With r2SCAN, we obtain for hexagonal SiC (4H, P6₃mc) with 1.3×10²¹ V atoms/cm³ occupying 2.78% of the Si positions (periodically repeated neutral dopants, k site coordinated by 4 C, r2SCAN lattice constants of the pristine host, site symmetry m, no SOC) (remark: not checked against measurements; another form is close in energy, and other methods may prefer it) a calculated centre of the second-lowest majority-spin V d defect level in the gap relative to the valence-band edge of 1.83 eV, a calculated bottom of the second-lowest majority-spin V d level in the gap (above the valence band edge) of 1.73 eV, a calculated top of the second-lowest majority-spin V d level in the gap (above the valence band edge) of 1.88 eV, a fractional occupation of the second-lowest majority-channel V d level in the gap of 0.0 % and a share on V of the second-lowest majority-spin V d level in the gap of 84 %.